Sr₂ZrSnO₆ (No. 12) / rigid-ion Morse (force field) (remark: without LO-TO splitting) / maximum zone-center phonon frequency (no LO-TO splitting) 899 cm^-1
NbWMo (P3m1) / rev-vdW-DF2 / volume per atom 16.5 Å3/atom